DFT results

With r2SCAN+rVV10, we obtain for F-covered Au(100) at a coverage of 17.8 F atoms/nm², starting from the clean surface (1.34 nm² cell) (remark: a rebuilt layer, which a real surface needn't reach; from a provisional projection) an ICOHP_avg,before of retained Au–Au back bonds for surface Au that ends up bonded to 1 added F of -0.69 eV and a bond-averaged ICOHP for intact back bonds from surface Au with 1 added F to neighboring Au, after modification of -0.74 eV.